{"compound": "Ti2NiSi2", "space_group": "P4/mbm", "method": "DFT-r2SCAN", "E_form [eV per atom]": -0.77}
{"compound": "Fe2Co3Ge", "space_group": "P-3m1", "system": "(10-10) surface, 3.4 Å film", "method": "DFT-HSE06", "remark": "doubtful: the cells may be in different spin or electronic states, so their differences needn't come from the stated change", "net magnetization [μB/atom]": 2.03}
{"compound": "BaMg2FeH8", "space_group": "P-3m1", "system": "(10-10) surface, 3.9 Å film", "method": "PET-OMat-S (machine-learned potential)", "surface energy [J/m²]": 0.43}
{"compound": "Ca4H7F", "space_group": "P-43m", "method": "r2SCAN+rVV10", "optical transition energy (median) [eV]": 7.079}
{"compound": "Y3PtPd2Sn3", "space_group": "P31m", "method": "r2SCAN+SOC", "mean density of states in a window of roughly ±0.4 eV centred on EF [states/eV per atom]": 0.347}
{"compound": "ordered Sc1.5Al0.5N", "space_group": "P63/mmc", "system": "phosphorus at the nitrogen position (P(N)), substitution level 1/16", "method": "DFT-HSE06", "substitutional energy [eV]": 2.92}
{"compound": "plutonium monotelluride", "space_group": "Fm-3m", "system": "(110) surface plane, 4.3 Å thick film", "method": "mBEEF", "mean density of states in a window of roughly ±0.2 eV centred on EF [states/eV per atom]": 3.856, "spin polarization P close to the Fermi level [%]": 100, "largest single-site spin moment (m_max) [μB]": 5.791}
{"compound": "Y4FeGa12", "space_group": "Im-3m", "system": "neutral gallium vacancy (V(Ga)) (5-fold site), supercell of 34 atoms", "method": "DFT-PBEsol", "remark": "doubtful", "total spin magnetic moment of the cell [μB]": 3.185}